formula & system & theory & remark & result \\
\hline
clean W(110) & reaction HfCp(OMe)3 → Hf(C5H5)(OMe)2* + OMe* (HfCp(OMe)3 = (cyclopentadienyl)trimethoxohafnium) at a full inhibitor layer of butanethiol (bound by BuSH → C4H9S* + ½ H2; 6.1 per nm²), less one molecule per cell,, cell footprint 1.48 nm², gas pressure set to 10 Pa & transition-state theory on optB88-vdW//r2SCAN+rVV10 & not checked against measurements; from a constrained structure, not a true saddle; the inhibitors move aside, over an unknown barrier; the reference layer relaxed to a lower form; with estimated vibrations & log10 of the rate constant of the reaction from the adsorbed state in s⁻¹ (250 °C) -32.2 \\
OH-terminated amorphous SiO2 (4.1 OH nm⁻²) & reaction Ru(PhEt)(Et-chd) → Ru(PhEt)* + Et-chd (Ru(PhEt)(Et-chd) = (1-ethyl-1,4-cyclohexadiene)(ethylbenzene)ruthenium) at a full inhibitor layer of (dimethylamino)trimethylsilane (bound by SiMe3(NMe2) + H* → SiC3H9* + C2H7N; 2.8 per nm²), less one molecule per cell,, cell footprint 1.45 nm², gas pressure set to 10 Pa & transition-state theory on ωB97M-V//r2SCAN+rVV10 & not checked against measurements; from a constrained structure, not a true saddle; one patch of a glass that a learned potential made; the constraint may raise the top; the slab has a lower form; the true top may be higher; with estimated vibrations & log10 of the rate constant of the reaction from the adsorbed state in s⁻¹ (250 °C) -11.8 \\
bare TiN(100) & reaction Y(MeCp)3 → Y(MeCp)2* + MeCp* (Y(MeCp)3 = tris(methylcyclopentadienyl)yttrium) at a full inhibitor layer of butanethiol (bound by BuSH → C4H9S* + ½ H2; 5.6 per nm²), 1.78 nm² cell, gas at 10 Pa & transition-state theory on rev-vdW-DF2//r2SCAN+rVV10 & not checked against measurements; a structure isn't fully relaxed; a surface atom is drawn up, over an unknown barrier; from a constrained structure, not a true saddle; its electronic state is in doubt; the reference layer relaxed to a lower form; with estimated vibrations & log10 of the rate constant of the reaction from the adsorbed state in s⁻¹ (250 °C) -68.5 \\
clean Ru(0001) & reaction [C6H5O]* + Hf(NMe2)4 → NMe2* + [C6H5O]Hf(NMe2)3* (Hf(NMe2)4 = tetrakis(dimethylamido)hafnium) at a full inhibitor layer of phenol (bound by phenol → C6H5O* + ½ H2; 2.5 per nm²), cell footprint 1.57 nm², gas pressure set to 10 Pa & transition-state theory on rev-vdW-DF2//r2SCAN+rVV10 & not checked against measurements; an unconfirmed saddle; with estimated vibrations & log10 of the rate constant of the reaction from the adsorbed state in s⁻¹ (250 °C) -5.7 \\
Si0.5Ge0.5(100)-(2×1) slab with one H adsorbed on each atom of the surface dimers & reaction GeCl4 → GeCl3* + Cl* (opening one of the surface's Si-Ge bonds), cell footprint 1.22 nm², gas pressure set to 10 Pa & transition-state theory on optB88-vdW//r2SCAN+rVV10 & r2SCAN+rVV10 missed its lab check on sticking probabilities; a lower path may exist; an upper limit; one random arrangement of the alloy; other bonds change too; with estimated vibrations & log10 of the rate constant of the reaction from the adsorbed state in s⁻¹ (250 °C) 1.0 \\
OH-terminated amorphous Al2O3 (7.2 OH nm⁻²) & reaction MoCl5 → MoCl4* + Cl* at a full inhibitor layer of octylphosphonic acid (bound by OctPO3H2 → OctPO3H2*; 4.5 per nm²), cell footprint 1.11 nm², gas pressure set to 10 Pa & transition-state theory on rev-vdW-DF2//r2SCAN+rVV10 & not checked against measurements; from a constrained structure, not a true saddle; one patch of a glass that a learned potential made; the reference layer relaxed to a lower form; the slab has a lower form; with estimated vibrations & log10 of the rate constant of the reaction from the adsorbed state in s⁻¹ (400 °C) -27.1 \\
hydroxylated monoclinic HfO2(-111) surface with 2.3 terminal and 2.3 bridging OH groups per nm² & reaction MoF6 → MoF5* + F*, cell footprint 1.31 nm², gas pressure set to 10 Pa & transition-state theory on optB88-vdW//r2SCAN+rVV10 & r2SCAN+rVV10 missed its lab check on sticking probabilities; a higher saddle may lie on the way; an unconfirmed saddle; from a constrained structure, not a true saddle; includes a rearrangement of the surface; other bonds change too; the adsorbed and transition states count from slightly different forms of the surface; the adsorbed molecule has a nearly broken bond & log10 of the rate constant of the reaction from the adsorbed state in s⁻¹ (250 °C) 6.3 \\
Cu2O(100) with 5.6 bridging OH per nm² (a model of copper's native oxide), carrying the product of Mo(cht)(CO)3 → Mo(cht)(CO)2* + CO & reaction Mo(cht)(CO)2* + H2 → Mo(cht)(CO)(H2)* + CO, 1.43 nm² cell, gas at 10 Pa & transition-state theory on optB88-vdW//r2SCAN+rVV10 & not checked against measurements; an unconfirmed saddle; the adsorbed and transition states count from slightly different forms of the surface; with estimated vibrations & log10 of the rate constant of the reaction from the adsorbed state in s⁻¹ (250 °C) -1.6 \\
OH-terminated amorphous InGaZnO4 (6.9 OH nm⁻²) & reaction O-H* + Ru(PhEt)(Et-chd) → O-Ru(Et-chd)(PhEt·H)* (Ru(PhEt)(Et-chd) = (1-ethyl-1,4-cyclohexadiene)(ethylbenzene)ruthenium), cell footprint 1.16 nm², gas pressure set to 10 Pa & transition-state theory on optB88-vdW//r2SCAN+rVV10 & r2SCAN+rVV10 missed its lab check on sticking probabilities; a higher saddle may lie on the way; a lower path may exist; an unconfirmed saddle; crowded by its periodic images; from a constrained structure, not a true saddle; one patch of a glass that a learned potential made; the slab has a lower form; with estimated vibrations & log10 of the rate constant of the reaction from the adsorbed state in s⁻¹ (250 °C) 1.2 \\
clean Co(0001) & reaction Ru(tmm)(CO)3 → Ru(tmm)(CO)2* + CO* (Ru(tmm)(CO)3 = tricarbonyl(trimethylenemethane)ruthenium) at a full inhibitor layer of 3-hexyne (bound by hexyne → C6H9* + ½ H2; 3.4 per nm²), cell footprint 1.47 nm², gas pressure set to 10 Pa & transition-state theory on optB88-vdW//r2SCAN+rVV10 & not checked against measurements; from a constrained structure, not a true saddle; the top is only an upper limit; the top may be a constrained point on the way into the layer; with estimated vibrations & log10 of the rate constant of the reaction from the adsorbed state in s⁻¹ (250 °C) -9.5 \\
amorphous WO3 with 4.1 OH per nm² (a model of tungsten's native oxide) & reaction O-[C5H13O2Si]* + HfCl4 → O-HfCl3* + [C5H13O2Si]Cl at a full inhibitor layer of trimethoxy(propyl)silane (bound by Si(nPr)(OMe)3 + H* → SiC5H13O2* + CH4O; 2.0 per nm²), less one molecule per cell,, 1.46 nm² cell, gas at 10 Pa & transition-state theory on optB88-vdW//r2SCAN+rVV10 & not checked against measurements; a higher saddle may lie on the way; an unconfirmed saddle; one patch of a glass that a learned potential made; with estimated vibrations & log10 of the rate constant of the reaction from the adsorbed state in s⁻¹ (250 °C) -12.3 \\
hydroxylated rutile SnO2(110) surface, terminal OH density 4.7 nm⁻² and bridging OH density 4.7 nm⁻² & reaction O-[C3H9Si]* + MoCl5 → O-MoCl4* + [C3H9Si]Cl at a full inhibitor layer of (dimethylamino)trimethylsilane (bound by SiMe3(NMe2) + H* → SiC3H9* + C2H7N; 2.3 per nm²), less one molecule per cell,, cell footprint 1.29 nm², gas pressure set to 10 Pa & transition-state theory on rev-vdW-DF2//r2SCAN+rVV10 & not checked against measurements; a higher saddle may lie on the way; an unconfirmed saddle; sensitive to the slab's thickness; with estimated vibrations & log10 of the rate constant of the reaction from the adsorbed state in s⁻¹ (400 °C) -14.5 \\
clean Cu(111) & reaction Hf(NMe2)4 → Hf(NMe2)3* + NMe2* (Hf(NMe2)4 = tetrakis(dimethylamido)hafnium) at a full inhibitor layer of isopropanol (bound by iPrOH → C3H7O* + ½ H2; 3.4 per nm²), less one molecule per cell,, cell footprint 1.48 nm², gas pressure set to 10 Pa & transition-state theory on rev-vdW-DF2//r2SCAN+rVV10 & not checked against measurements; an unconfirmed saddle; the inhibitors move aside, over an unknown barrier; with estimated vibrations & log10 of the rate constant of the reaction from the adsorbed state in s⁻¹ (250 °C) -4.8 \\
bare Mo(110) & reaction Mo(PhEt)2 → Mo(PhEt)* + PhEt* (Mo(PhEt)2 = bis(ethylbenzene)molybdenum) at a full inhibitor layer of acetylacetone (enol) (bound by Hacac → C5H7O2* + ½ H2; 3.3 per nm²), less one molecule per cell,, 1.54 nm² cell, gas at 10 Pa & transition-state theory on rev-vdW-DF2//r2SCAN+rVV10 & not checked against measurements; from a constrained structure, not a true saddle; the top may be a constrained point on the way into the layer; with estimated vibrations & log10 of the rate constant of the reaction from the adsorbed state in s⁻¹ (250 °C) -14.5 \\
disordered RuO2 on Ru(0001) with an OH density of 3.8 nm⁻² (ruthenium native-oxide model) & reaction O-H* + Ru(tmm)(CO)3 → O-Ru(CO)3(tmm·H)* (Ru(tmm)(CO)3 = tricarbonyl(trimethylenemethane)ruthenium) at a full inhibitor layer of pyridine (bound by pyridine → pyridine*; 1.9 per nm²), cell footprint 1.57 nm², gas pressure set to 10 Pa & transition-state theory on optB88-vdW//r2SCAN+rVV10 & not checked against measurements; its electronic state is in doubt; one patch of a glass that a learned potential made; the reference layer relaxed to a lower form; with estimated vibrations & log10 of the rate constant of the reaction from the adsorbed state in s⁻¹ (250 °C) -1.6 \\
clean Rh(111) & reaction HfCl4 → HfCl3* + Cl* at a full inhibitor layer of butanethiol (bound by BuSH → C4H9S* + ½ H2; 7.0 per nm²), cell footprint 0.99 nm², gas pressure set to 10 Pa & transition-state theory on rev-vdW-DF2//r2SCAN+rVV10 & not checked against measurements; a surface atom is drawn up, over an unknown barrier; from a constrained structure, not a true saddle; its electronic state is in doubt; r2SCAN+rVV10's magnetism here may be an artefact; the top may be a constrained point on the way into the layer; with estimated vibrations & log10 of the rate constant of the reaction from the adsorbed state in s⁻¹ (250 °C) -41.4 \\